Relaxed structures from a DFT study of the reaction Ge-O-H* + SiCl4 → Ge-O-SiCl3* + HCl (next cycle's ligand exchange; following O-H* + GeCl4 → O-GeCl3* + HCl and then O-GeCl3* + H2O → O-GeCl2(OH)* + HCl and then O-GeCl2(OH)* + H2O → O-GeCl(OH)2* + HCl and then O-GeCl(OH)2* + H2O → O-Ge(OH)3* + HCl; the grafted Ge is bonded to one O of the surface) on α-cristobalite SiO2(101) with 4.9 single silanols per nm²

They can include metastable forms, forms that only their symmetry keeps from distorting, and reference structures, such as a clean host or a free molecule. Many lattices were held, and may come from another functional. Learned potentials proposed many of the starting structures, and made any amorphous part.

A slab (4 Cl, 1 Ge, 18 H, 67 O and 33 Si atoms), relaxed in r2SCAN+rVV10 with the first 40 atoms held:
123
Lattice="12.8567 0 0 -2.0524 12.6918 0 0 0 25" pbc="T T F"
H 7.08 2.814 6
H 3.353 5.987 6
H -0.375 9.16 6
H 8.755 12.333 6
H 1.73 0.184 6.474
H 10.859 3.357 6.474
H 7.132 6.53 6.474
H 3.405 9.703 6.474
O 5.86 1.102 7.332
O 2.133 4.275 7.332
O 11.262 7.448 7.332
O 7.535 10.621 7.332
Si 6.589 2.542 7.355
Si 2.862 5.715 7.355
Si -0.866 8.888 7.355
Si 8.264 12.061 7.355
Si 2.254 0.294 7.843
O 9.266 0.518 7.774
Si 11.383 3.467 7.843
O 5.539 3.691 7.774
Si 7.656 6.64 7.843
O 1.812 6.864 7.774
Si 3.929 9.813 7.843
O 10.942 10.037 7.774
O 0 2.816 7.898
O 9.129 5.989 7.898
O 5.402 9.162 7.898
O 1.675 12.335 7.898
Si 5.232 0.017 8.345
O 2.383 1.84 8.29
Si 1.505 3.19 8.345
O 11.512 5.013 8.29
Si 10.634 6.363 8.345
O 7.785 8.186 8.29
Si 6.907 9.536 8.345
O 4.058 11.358 8.29
O 7.806 2.577 8.414
O 4.078 5.75 8.414
O 0.351 8.923 8.414
O 9.48 12.096 8.414
Si 9.11 1.721 8.849
Si 1.646 8.067 8.844
Si 10.775 11.239 8.845
O 10.41 2.678 8.866
Si 5.378 4.895 8.86
O 6.683 5.847 8.865
O 2.955 9.016 8.871
O -0.77 12.185 8.869
O 5.251 0.619 9.845
O 1.571 3.827 9.824
O 10.677 7.003 9.824
O 6.927 10.14 9.847
O 8.946 1.143 10.348
O 1.395 7.485 10.328
O 10.512 10.662 10.327
O 5.192 4.353 10.373
O 0.228 2.038 11.183
O 9.26 5.277 11.195
Si 4.671 0.338 11.325
Si 0.939 3.49 11.264
Si 10.035 6.696 11.268
O 5.568 8.43 11.306
Si 6.352 9.847 11.327
O 1.896 11.579 11.338
O -0.15 4.627 11.623
O 3.629 1.505 11.718
O 9.011 7.876 11.655
O 5.326 11.032 11.737
Si 1.933 7.593 11.842
O -0.274 10.123 11.837
Si -1.744 10.792 11.82
Si 9.492 1.343 11.861
Si 5.697 4.509 11.908
O 3.414 6.966 11.941
O 10.967 0.723 12.06
O 7.179 3.894 12.083
Si 12.522 1.039 12.337
O 9.583 2.901 12.27
Si 8.722 4.265 12.349
O 2.065 9.131 12.342
Si 1.209 10.505 12.337
O -1.58 12.335 12.272
O 5.882 0.389 12.399
O 2.09 3.524 12.397
O 5.783 6.054 12.388
O 11.208 6.666 12.382
Si 4.904 7.411 12.381
O 7.539 9.865 12.422
Si -0.351 5.778 12.741
O 8.475 0.548 12.826
Si 3.409 2.68 12.82
O 4.687 3.67 12.849
O 0.935 6.756 12.797
Si 8.863 9.01 12.807
O 10.138 10.005 12.834
Si 5.159 12.245 12.79
O -0.13 1.756 13.789
O 8.886 4.974 13.807
O 4.925 8.136 13.838
O 1.119 11.134 13.817
H 0.758 1.689 14.17
H 9.784 5.021 14.161
O -0.66 5.087 14.186
O 3.063 2.071 14.279
H -0.402 4.161 14.281
H 8.383 7.462 14.336
O 8.756 8.349 14.277
H 4.092 8.388 14.257
O 4.935 11.702 14.311
H 4.949 10.755 14.489
H 3.695 1.474 14.725
H 3.568 12.663 15.195
Ge 1.852 11.233 15.391
O 4.711 0.09 15.531
Cl -0.392 8.185 15.485
O 2.969 9.85 15.504
Cl 2.314 6.235 15.706
H 2.997 9.518 16.411
H 0.016 10.533 16.546
O 0.643 11.26 16.643
Si 0.754 7.032 16.704
Cl -0.374 5.597 17.549
Cl 1.492 8.229 18.179

A slab (4 Cl, 1 Ge, 18 H, 67 O and 33 Si atoms), relaxed in r2SCAN+rVV10 with the first 40 atoms held:
123
Lattice="12.8567 0 0 -2.0524 12.6918 0 0 0 25" pbc="T T F"
H 7.08 2.814 6
H 3.353 5.987 6
H -0.375 9.16 6
H 8.755 12.333 6
H 1.73 0.184 6.474
H 10.859 3.357 6.474
H 7.132 6.53 6.474
H 3.405 9.703 6.474
O 5.86 1.102 7.332
O 2.133 4.275 7.332
O 11.262 7.448 7.332
O 7.535 10.621 7.332
Si 6.589 2.542 7.355
Si 2.862 5.715 7.355
Si -0.866 8.888 7.355
Si 8.264 12.061 7.355
Si 2.254 0.294 7.843
O 9.266 0.518 7.774
Si 11.383 3.467 7.843
O 5.539 3.691 7.774
Si 7.656 6.64 7.843
O 1.812 6.864 7.774
Si 3.929 9.813 7.843
O 10.942 10.037 7.774
O 0 2.816 7.898
O 9.129 5.989 7.898
O 5.402 9.162 7.898
O 1.675 12.335 7.898
Si 5.232 0.017 8.345
O 2.383 1.84 8.29
Si 1.505 3.19 8.345
O 11.512 5.013 8.29
Si 10.634 6.363 8.345
O 7.785 8.186 8.29
Si 6.907 9.536 8.345
O 4.058 11.358 8.29
O 7.806 2.577 8.414
O 4.078 5.75 8.414
O 0.351 8.923 8.414
O 9.48 12.096 8.414
Si 1.65 8.069 8.843
Si 10.773 11.236 8.844
Si 9.107 1.719 8.851
O 10.41 2.674 8.867
Si 5.379 4.895 8.856
O 6.683 5.848 8.866
O 2.955 9.021 8.868
O -0.772 12.185 8.869
O 5.266 0.633 9.843
O 1.517 3.806 9.841
O 10.673 7.002 9.823
O 6.962 10.151 9.837
O 8.918 1.139 10.347
O 1.438 7.497 10.334
O 10.508 10.633 10.313
O 5.193 4.345 10.365
O 9.29 5.25 11.198
O 1.829 11.603 11.239
Si 4.639 0.343 11.301
O 0.18 2.064 11.281
Si 0.907 3.509 11.308
Si 10.04 6.685 11.269
O 5.575 8.437 11.257
Si 6.362 9.851 11.299
O 3.622 1.523 11.704
O -0.144 4.67 11.703
O 8.988 7.848 11.652
O 5.321 11.036 11.663
Si 1.98 7.643 11.847
O -0.292 10.101 11.849
Si 11.091 10.771 11.811
Si 9.464 1.304 11.864
Si 5.715 4.497 11.893
O 10.926 0.652 12.034
O 3.454 7.008 11.979
O 7.195 3.881 12.06
O -1.596 12.318 12.236
O 9.575 2.858 12.288
Si 8.74 4.238 12.345
O 2.096 9.195 12.312
Si 1.196 10.532 12.274
O 5.815 0.326 12.423
Si 12.468 1.001 12.373
O 2.097 3.535 12.406
O 5.808 6.041 12.372
O 11.208 6.687 12.38
Si 4.968 7.421 12.363
O 7.523 9.865 12.421
O 8.421 0.517 12.823
Si 3.415 2.696 12.812
O 4.707 3.668 12.843
Si -0.319 5.862 12.789
O 0.964 6.838 12.797
Si 8.838 8.986 12.8
O 10.112 9.985 12.82
Si 5.116 12.201 12.754
O 1.162 11.265 13.718
O 8.906 4.956 13.801
O 5.085 8.236 13.766
O 12.566 1.594 13.873
H 0.58 1.775 14.248
H 9.766 4.864 14.231
O 4.859 11.527 14.234
O 3.101 2.086 14.28
O -0.566 5.246 14.269
H 8.614 7.355 14.294
O 8.674 8.317 14.261
H 5.296 10.672 14.36
H 4.987 7.797 14.621
H 3.794 1.61 14.764
H 0.018 5.554 14.971
H 3.535 12.535 15.164
Ge 1.569 11.434 15.37
O 4.744 0.052 15.611
Cl 2.45 6.449 15.627
Cl 0.308 8.647 15.592
O 2.638 9.959 15.851
H 3.571 10.182 16.046
Si 2.276 8.325 16.495
H -0.346 10.977 16.467
O 0.285 11.71 16.484
Cl 4.445 8.351 16.941
Cl 1.656 8.364 18.433

A slab (4 Cl, 1 Ge, 18 H, 67 O and 33 Si atoms), relaxed in r2SCAN+rVV10 with the first 40 atoms held:
123
Lattice="12.8567 0 0 -2.0524 12.6918 0 0 0 25" pbc="T T F"
H 7.08 2.814 6
H 3.353 5.987 6
H -0.375 9.16 6
H 8.755 12.333 6
H 1.73 0.184 6.474
H 10.859 3.357 6.474
H 7.132 6.53 6.474
H 3.405 9.703 6.474
O 5.86 1.102 7.332
O 2.133 4.275 7.332
O 11.262 7.448 7.332
O 7.535 10.621 7.332
Si 6.589 2.542 7.355
Si 2.862 5.715 7.355
Si -0.866 8.888 7.355
Si 8.264 12.061 7.355
Si 2.254 0.294 7.843
O 9.266 0.518 7.774
Si 11.383 3.467 7.843
O 5.539 3.691 7.774
Si 7.656 6.64 7.843
O 1.812 6.864 7.774
Si 3.929 9.813 7.843
O 10.942 10.037 7.774
O 0 2.816 7.898
O 9.129 5.989 7.898
O 5.402 9.162 7.898
O 1.675 12.335 7.898
Si 5.232 0.017 8.345
O 2.383 1.84 8.29
Si 1.505 3.19 8.345
O 11.512 5.013 8.29
Si 10.634 6.363 8.345
O 7.785 8.186 8.29
Si 6.907 9.536 8.345
O 4.058 11.358 8.29
O 7.806 2.577 8.414
O 4.078 5.75 8.414
O 0.351 8.923 8.414
O 9.48 12.096 8.414
Si 9.11 1.721 8.848
Si 10.774 11.238 8.842
O 10.41 2.677 8.867
Si 5.378 4.892 8.853
O 6.681 5.847 8.867
Si 1.649 8.066 8.853
O 2.954 9.02 8.867
O -0.771 12.185 8.869
O 1.546 3.83 9.823
O 10.657 7.005 9.825
O 6.939 10.167 9.833
O 5.268 0.62 9.852
O 8.946 1.132 10.344
O 5.186 4.307 10.347
O 10.499 10.649 10.316
O 1.437 7.505 10.351
O 0.184 2.074 11.209
O 9.276 5.281 11.232
O 5.567 8.433 11.225
O 1.839 11.572 11.235
Si 4.635 0.318 11.306
Si 0.915 3.518 11.271
Si 10.034 6.712 11.282
Si 6.343 9.852 11.297
O -0.144 4.674 11.648
O 3.616 1.496 11.715
O 8.995 7.883 11.674
O 5.302 11.029 11.7
O -0.303 10.103 11.838
Si 11.093 10.793 11.809
Si 9.49 1.327 11.856
Si 5.711 4.465 11.872
Si 1.963 7.625 11.878
O 7.191 3.848 12.045
O 3.449 7.013 12
O 10.956 0.695 12.076
O -1.575 12.342 12.227
Si 12.512 1.036 12.344
O 9.586 2.88 12.268
O 5.81 6.017 12.308
Si 4.981 7.403 12.333
Si 1.181 10.526 12.285
O 5.802 0.293 12.445
O 2.092 3.539 12.377
Si 8.724 4.246 12.356
O 11.221 6.722 12.376
O 2.06 9.176 12.361
O 7.515 9.885 12.405
O 8.449 0.525 12.808
Si 3.398 2.687 12.804
O 4.7 3.647 12.831
Si -0.346 5.833 12.767
O 0.959 6.784 12.818
Si 8.838 9.034 12.81
O 10.107 10.034 12.83
Si 5.134 12.222 12.764
O 5.198 8.193 13.73
O 1.114 11.304 13.705
O -0.137 1.702 13.814
O 8.841 4.918 13.829
H 0.756 1.657 14.186
H 9.729 5.025 14.195
O -0.714 5.168 14.203
O 3.035 2.102 14.268
O 8.721 8.424 14.299
O 4.941 11.651 14.31
H -0.295 4.332 14.432
H 8.171 7.644 14.419
H 5.044 7.774 14.585
H 3.693 1.566 14.75
H 5.774 11.444 14.753
H 5.534 0.077 15.061
Ge 1.633 11.439 15.338
H 3.84 10.388 15.383
O 4.67 0.19 15.493
Cl 2.89 6.676 15.625
O 2.924 10.106 15.601
Cl 0.634 8.738 15.695
Si 2.726 8.557 16.457
O 0.461 11.678 16.579
H -0.061 10.872 16.704
Cl 4.871 8.708 16.825
Cl 2.174 8.719 18.414

A slab (4 Cl, 1 Ge, 18 H, 67 O and 33 Si atoms), relaxed in r2SCAN+rVV10 with the first 40 atoms held:
123
Lattice="12.8567 0 0 -2.0524 12.6918 0 0 0 25" pbc="T T F"
H 7.08 2.814 6
H 3.353 5.987 6
H -0.375 9.16 6
H 8.755 12.333 6
H 1.73 0.184 6.474
H 10.859 3.357 6.474
H 7.132 6.53 6.474
H 3.405 9.703 6.474
O 5.86 1.102 7.332
O 2.133 4.275 7.332
O 11.262 7.448 7.332
O 7.535 10.621 7.332
Si 6.589 2.542 7.355
Si 2.862 5.715 7.355
Si -0.866 8.888 7.355
Si 8.264 12.061 7.355
Si 2.254 0.294 7.843
O 9.266 0.518 7.774
Si 11.383 3.467 7.843
O 5.539 3.691 7.774
Si 7.656 6.64 7.843
O 1.812 6.864 7.774
Si 3.929 9.813 7.843
O 10.942 10.037 7.774
O 0 2.816 7.898
O 9.129 5.989 7.898
O 5.402 9.162 7.898
O 1.675 12.335 7.898
Si 5.232 0.017 8.345
O 2.383 1.84 8.29
Si 1.505 3.19 8.345
O 11.512 5.013 8.29
Si 10.634 6.363 8.345
O 7.785 8.186 8.29
Si 6.907 9.536 8.345
O 4.058 11.358 8.29
O 7.806 2.577 8.414
O 4.078 5.75 8.414
O 0.351 8.923 8.414
O 9.48 12.096 8.414
Si 10.774 11.239 8.843
Si 9.109 1.719 8.851
O 10.409 2.677 8.866
Si 5.377 4.891 8.851
O 6.68 5.848 8.867
Si 1.65 8.066 8.852
O 2.955 9.02 8.868
O -0.771 12.185 8.87
O 5.261 0.649 9.832
O 1.558 3.827 9.825
O 10.66 7.001 9.829
O 6.923 10.165 9.835
O 8.949 1.125 10.345
O 5.179 4.301 10.34
O 10.504 10.66 10.323
O 1.452 7.499 10.352
O 0.209 2.058 11.208
Si 4.662 0.345 11.298
Si 0.935 3.504 11.274
O 9.287 5.285 11.251
Si 10.048 6.712 11.293
O 5.601 8.444 11.295
Si 6.355 9.878 11.317
O 1.915 11.572 11.251
O -0.133 4.655 11.648
O 3.603 1.491 11.705
O 9.022 7.892 11.692
O 5.316 11.044 11.738
O -0.258 10.128 11.796
Si -1.728 10.795 11.804
Si 9.499 1.318 11.858
Si 5.723 4.453 11.858
Si 1.976 7.619 11.878
O 7.202 3.829 12.007
O 3.463 7.01 12.022
O 10.971 0.69 12.061
Si 12.521 1.032 12.344
O 9.607 2.877 12.253
O 5.827 6.006 12.291
Si 1.223 10.535 12.284
O -1.56 12.338 12.255
O 5.857 0.398 12.389
O 2.102 3.527 12.392
Si 8.726 4.229 12.352
O 11.244 6.713 12.382
Si 4.997 7.388 12.362
O 2.069 9.162 12.373
O 7.558 9.919 12.394
O 8.475 0.525 12.827
Si 3.416 2.677 12.803
O 4.714 3.641 12.824
Si -0.328 5.812 12.766
O 0.976 6.77 12.818
Si 8.866 9.057 12.812
O 10.174 10.009 12.839
Si 5.129 12.258 12.787
O 1.135 11.282 13.708
O -0.139 1.712 13.813
O 8.799 4.87 13.839
O 5.205 8.104 13.808
H 0.747 1.655 14.2
H 9.672 5.038 14.214
O -0.657 5.141 14.209
O 3.082 2.086 14.273
H -0.368 4.23 14.343
O 8.719 8.473 14.312
O 4.79 11.728 14.296
H 7.927 7.958 14.5
H 4.712 7.802 14.577
H 3.761 1.594 14.767
H 5.365 11.1 14.754
H 3.498 12.54 15.218
Cl -0.404 8.592 15.339
Ge 1.485 11.52 15.383
O 4.69 0.105 15.62
Cl 2.515 7.047 15.78
H -0.725 11.511 15.947
O 2.164 9.984 16.006
Si 1.359 8.616 16.345
O 0.057 11.981 16.26
H 4.005 9.915 16.515
Cl 5.265 9.742 16.776
Cl 1.009 8.483 18.325

A slab (4 Cl, 1 Ge, 18 H, 67 O and 33 Si atoms), relaxed in r2SCAN+rVV10 with the first 40 atoms held:
123
Lattice="12.8567 0 0 -2.0524 12.6918 0 0 0 25" pbc="T T F"
H 7.08 2.814 6
H 3.353 5.987 6
H -0.375 9.16 6
H 8.755 12.333 6
H 1.73 0.184 6.474
H 10.859 3.357 6.474
H 7.132 6.53 6.474
H 3.405 9.703 6.474
O 5.86 1.102 7.332
O 2.133 4.275 7.332
O 11.262 7.448 7.332
O 7.535 10.621 7.332
Si 6.589 2.542 7.355
Si 2.862 5.715 7.355
Si -0.866 8.888 7.355
Si 8.264 12.061 7.355
Si 2.254 0.294 7.843
O 9.266 0.518 7.774
Si 11.383 3.467 7.843
O 5.539 3.691 7.774
Si 7.656 6.64 7.843
O 1.812 6.864 7.774
Si 3.929 9.813 7.843
O 10.942 10.037 7.774
O 0 2.816 7.898
O 9.129 5.989 7.898
O 5.402 9.162 7.898
O 1.675 12.335 7.898
Si 5.232 0.017 8.345
O 2.383 1.84 8.29
Si 1.505 3.19 8.345
O 11.512 5.013 8.29
Si 10.634 6.363 8.345
O 7.785 8.186 8.29
Si 6.907 9.536 8.345
O 4.058 11.358 8.29
O 7.806 2.577 8.414
O 4.078 5.75 8.414
O 0.351 8.923 8.414
O 9.48 12.096 8.414
Si 9.111 1.722 8.847
Si 1.648 8.067 8.85
Si 10.773 11.237 8.846
O 10.41 2.679 8.863
Si 5.379 4.892 8.856
O 6.68 5.85 8.865
O 2.956 9.017 8.87
O -0.771 12.183 8.87
O 1.565 3.833 9.822
O 10.688 7.018 9.815
O 6.906 10.161 9.839
O 5.249 0.603 9.853
O 8.96 1.143 10.345
O 1.419 7.498 10.345
O 10.495 10.656 10.325
O 5.2 4.317 10.356
O 0.243 2.046 11.203
O 9.254 5.303 11.174
Si 4.667 0.345 11.337
Si 0.945 3.503 11.27
Si 10.038 6.716 11.253
O 5.552 8.479 11.325
Si 6.328 9.902 11.324
O 1.868 11.596 11.373
O -0.14 4.646 11.631
O 9.011 7.896 11.631
O 3.631 1.527 11.704
O -0.296 10.106 11.826
Si 11.093 10.78 11.82
O 5.319 11.089 11.751
Si 9.509 1.366 11.854
Si 5.719 4.488 11.883
Si 1.947 7.61 11.868
O 3.434 7.002 11.982
O 10.976 0.732 12.067
O 7.204 3.881 12.07
O 9.627 2.93 12.234
Si 12.532 1.039 12.348
Si 8.744 4.277 12.327
O 5.822 6.048 12.303
O -1.587 12.323 12.266
O 5.861 0.395 12.425
O 2.109 3.556 12.389
O 11.212 6.693 12.367
Si 4.945 7.401 12.373
O 2.05 9.149 12.376
O 7.533 9.919 12.399
Si 1.172 10.513 12.353
Si -0.351 5.801 12.744
O 8.469 0.616 12.821
Si 3.417 2.697 12.813
O 4.707 3.676 12.844
O 0.948 6.764 12.818
Si 8.82 9.021 12.78
O 10.12 9.987 12.839
Si 5.169 12.294 12.829
O -0.105 1.736 13.805
O 8.932 4.992 13.782
O 1.027 11.107 13.848
O 4.918 8.035 13.875
H 0.793 1.687 14.167
H 9.82 4.935 14.165
O -0.717 5.123 14.18
O 8.504 8.319 14.209
O 3.057 2.084 14.265
H 8.759 7.393 14.312
H 5.763 8.184 14.317
H -0.354 4.247 14.359
O 5.069 11.8 14.365
H 4.579 10.992 14.625
H 3.675 1.473 14.714
H 3.168 9.28 14.79
H 5.604 0.095 15.204
Cl -0.872 8.454 15.189
O 3.276 10.076 15.332
Ge 1.919 11.215 15.35
O 4.674 0.123 15.5
H 0.092 10.45 16.475
Cl 10.126 6.194 16.728
O 0.821 11.049 16.684
Si -1.072 7.34 16.879
Cl 0.567 6.201 17.148
Cl -1.276 8.609 18.437

A slab (4 Cl, 1 Ge, 18 H, 67 O and 33 Si atoms), relaxed in r2SCAN+rVV10 with the first 40 atoms held:
123
Lattice="12.8567 0 0 -2.0524 12.6918 0 0 0 25" pbc="T T F"
H 7.08 2.814 6
H 3.353 5.987 6
H -0.375 9.16 6
H 8.755 12.333 6
H 1.73 0.184 6.474
H 10.859 3.357 6.474
H 7.132 6.53 6.474
H 3.405 9.703 6.474
O 5.86 1.102 7.332
O 2.133 4.275 7.332
O 11.262 7.448 7.332
O 7.535 10.621 7.332
Si 6.589 2.542 7.355
Si 2.862 5.715 7.355
Si -0.866 8.888 7.355
Si 8.264 12.061 7.355
Si 2.254 0.294 7.843
O 9.266 0.518 7.774
Si 11.383 3.467 7.843
O 5.539 3.691 7.774
Si 7.656 6.64 7.843
O 1.812 6.864 7.774
Si 3.929 9.813 7.843
O 10.942 10.037 7.774
O 0 2.816 7.898
O 9.129 5.989 7.898
O 5.402 9.162 7.898
O 1.675 12.335 7.898
Si 5.232 0.017 8.345
O 2.383 1.84 8.29
Si 1.505 3.19 8.345
O 11.512 5.013 8.29
Si 10.634 6.363 8.345
O 7.785 8.186 8.29
Si 6.907 9.536 8.345
O 4.058 11.358 8.29
O 7.806 2.577 8.414
O 4.078 5.75 8.414
O 0.351 8.923 8.414
O 9.48 12.096 8.414
Si 9.111 1.722 8.847
Si 10.773 11.237 8.846
O 10.41 2.68 8.864
Si 5.379 4.892 8.856
O 6.68 5.849 8.865
Si 1.648 8.066 8.85
O 2.955 9.017 8.87
O -0.771 12.182 8.87
O 1.562 3.832 9.822
O 10.687 7.018 9.816
O 6.906 10.161 9.839
O 5.249 0.604 9.852
O 8.96 1.144 10.344
O 1.421 7.501 10.348
O 10.494 10.656 10.325
O 5.199 4.316 10.355
O 0.239 2.045 11.203
O 9.253 5.302 11.175
Si 4.664 0.343 11.334
Si 0.942 3.502 11.27
Si 10.037 6.715 11.254
O 5.552 8.478 11.324
Si 6.326 9.902 11.323
O 1.867 11.593 11.363
O -0.144 4.642 11.633
O 9.01 7.894 11.633
O 3.627 1.524 11.704
O -0.298 10.106 11.827
Si 11.09 10.781 11.82
O 5.316 11.088 11.75
Si 9.506 1.364 11.854
Si 5.718 4.486 11.883
Si 1.946 7.611 11.871
O 3.433 7.006 11.99
O 10.973 0.731 12.069
O 7.203 3.88 12.07
O 9.626 2.929 12.235
Si 12.53 1.038 12.349
Si 8.742 4.276 12.327
O 5.82 6.046 12.302
O -1.589 12.322 12.267
O 5.856 0.391 12.426
O 2.106 3.553 12.388
O 11.211 6.692 12.368
Si 4.947 7.402 12.376
O 2.043 9.15 12.385
O 7.531 9.92 12.399
Si 1.17 10.517 12.35
Si -0.352 5.8 12.745
O 8.465 0.616 12.82
Si 3.415 2.696 12.812
O 4.706 3.674 12.842
O 0.947 6.762 12.819
Si 8.817 9.022 12.78
O 10.118 9.987 12.839
Si 5.166 12.292 12.829
O -0.107 1.736 13.805
O 8.931 4.989 13.783
O 1.026 11.125 13.839
O 4.93 8.035 13.877
H 0.79 1.686 14.169
H 9.82 4.933 14.164
O -0.714 5.122 14.183
O 8.499 8.321 14.21
O 3.055 2.085 14.265
H 8.756 7.397 14.314
H 5.777 8.183 14.315
H -0.355 4.243 14.356
O 5.066 11.799 14.364
H 4.573 10.993 14.624
H 3.677 1.481 14.717
H 3.149 9.286 14.802
Cl -0.854 8.462 15.148
H 5.606 0.104 15.202
O 3.265 10.088 15.333
Ge 1.913 11.233 15.344
O 4.677 0.136 15.5
H 0.075 10.48 16.456
Cl 10.11 6.245 16.716
O 0.807 11.073 16.673
Si -1.088 7.392 16.861
Cl 0.541 6.254 17.187
Cl -1.314 8.704 18.381

A slab (4 Cl, 1 Ge, 18 H, 67 O and 33 Si atoms), relaxed in r2SCAN+rVV10 with the first 40 atoms held:
123
Lattice="12.8567 0 0 -2.0524 12.6918 0 0 0 25" pbc="T T F"
H 7.08 2.814 6
H 3.353 5.987 6
H -0.375 9.16 6
H 8.755 12.333 6
H 1.73 0.184 6.474
H 10.859 3.357 6.474
H 7.132 6.53 6.474
H 3.405 9.703 6.474
O 5.86 1.102 7.332
O 2.133 4.275 7.332
O 11.262 7.448 7.332
O 7.535 10.621 7.332
Si 6.589 2.542 7.355
Si 2.862 5.715 7.355
Si -0.866 8.888 7.355
Si 8.264 12.061 7.355
Si 2.254 0.294 7.843
O 9.266 0.518 7.774
Si 11.383 3.467 7.843
O 5.539 3.691 7.774
Si 7.656 6.64 7.843
O 1.812 6.864 7.774
Si 3.929 9.813 7.843
O 10.942 10.037 7.774
O 0 2.816 7.898
O 9.129 5.989 7.898
O 5.402 9.162 7.898
O 1.675 12.335 7.898
Si 5.232 0.017 8.345
O 2.383 1.84 8.29
Si 1.505 3.19 8.345
O 11.512 5.013 8.29
Si 10.634 6.363 8.345
O 7.785 8.186 8.29
Si 6.907 9.536 8.345
O 4.058 11.358 8.29
O 7.806 2.577 8.414
O 4.078 5.75 8.414
O 0.351 8.923 8.414
O 9.48 12.096 8.414
Si 9.105 1.718 8.85
Si 5.382 4.895 8.842
Si 10.776 11.239 8.844
O 10.41 2.671 8.867
O 6.68 5.854 8.865
Si 1.648 8.063 8.856
O 2.952 9.021 8.868
O -0.772 12.188 8.869
O 1.582 3.812 9.831
O 10.663 7.026 9.815
O 6.947 10.183 9.826
O 5.209 0.608 9.854
O 8.897 1.137 10.342
O 5.222 4.299 10.331
O 1.458 7.469 10.348
O 10.528 10.658 10.326
O 0.202 2.132 11.291
Si 0.952 3.561 11.29
O 9.338 5.31 11.257
Si 10.063 6.755 11.285
O 5.525 8.547 11.273
Si 6.349 9.938 11.301
Si 4.675 0.427 11.366
O 1.869 11.7 11.527
O -0.095 4.749 11.594
O 9.016 7.919 11.674
O 5.344 11.142 11.689
Si 9.507 1.324 11.832
O 3.672 1.635 11.754
Si 5.794 4.545 11.824
Si -1.723 10.815 11.814
O 10.972 0.659 11.922
Si 1.993 7.629 11.87
O -0.255 10.149 11.85
O 7.25 3.887 12.028
O 3.478 7.001 12.021
O 9.649 2.883 12.22
O 5.92 6.116 12.169
O -1.553 12.366 12.242
Si 12.488 1.036 12.339
Si 5.005 7.437 12.32
O 2.11 9.187 12.283
O 5.927 0.524 12.389
O 2.114 3.626 12.419
Si 8.79 4.247 12.355
O 11.271 6.797 12.36
O 7.527 9.921 12.405
Si 1.21 10.522 12.421
Si -0.321 5.87 12.742
Si 3.476 2.851 12.811
O 4.747 3.839 12.825
Si 8.857 9.076 12.804
O 10.141 10.056 12.833
Si 5.156 12.317 12.781
O 8.52 0.559 12.862
O 0.996 6.812 12.854
O -0.265 1.664 13.832
O 8.91 4.872 13.846
O 5.214 8.094 13.799
O 1.118 10.912 13.975
O -0.736 5.128 14.13
H 9.805 5 14.191
O 3.287 2.327 14.339
H -0.351 4.261 14.305
O 8.737 8.467 14.297
O 4.795 11.698 14.253
H 8.063 7.796 14.443
H 0.171 1.093 14.487
H 4.711 7.71 14.525
H 5.24 10.885 14.516
H 4.023 1.802 14.722
H 2.124 1.253 14.987
H 3.283 12.423 15.104
O 1.743 0.411 15.334
O 4.55 0.209 15.437
Ge 1.013 11.949 15.363
Cl -0.55 8.038 15.66
Cl 2.731 8.599 15.706
Cl 1.61 5.616 16.404
Si 1.187 7.591 16.571
O 0.775 10.885 16.729
H 0.207 11.299 17.389
Cl 1.091 8.062 18.534
